Computed values

InAl2As3 (space group Cmc21), (100) surface, 12.3 Å film by HSE12s → calculated electronic band gap 2.1 eV
Cs3PSe2S (space group Cm, monoclinic) by SCAN+rVV10 → calculated electronic band gap 2.4 eV